Simulation summary

Calculations on gaseous ZnI2 (name: zinc diiodide) with binary-encounter-Bethe (BEB) theory on G0W0 levels//ωB97X-D3(BJ) (remark: not checked against measurements) yield a total ionisation cross section σ$_{ion}$ for 70 eV electrons of 13.5 Å², a total ionisation cross section σ$_{ion}$ for 100 eV electrons of 12.5 Å², a total ionisation cross section σ$_{ion}$ for 200 eV electrons of 9.53 Å², a total ionisation cross section σ$_{ion}$ for 500 eV electrons of 5.63 Å² and a total ionisation cross section σ$_{ion}$ for 1000 eV electrons of 3.48 Å².

Calculations on gaseous YOBr (name: bromooxoyttrium) with binary-encounter-Bethe (BEB) theory on G0W0 levels//ωB97X-D3(BJ) (remark: not checked against measurements) yield a total ionisation cross section σ$_{ion}$ for 70 eV electrons of 11.7 Å², a total ionisation cross section σ$_{ion}$ for 100 eV electrons of 11.2 Å², a total ionisation cross section σ$_{ion}$ for 200 eV electrons of 8.70 Å², a total ionisation cross section σ$_{ion}$ for 500 eV electrons of 5.04 Å² and a total ionisation cross section σ$_{ion}$ for 1000 eV electrons of 3.04 Å².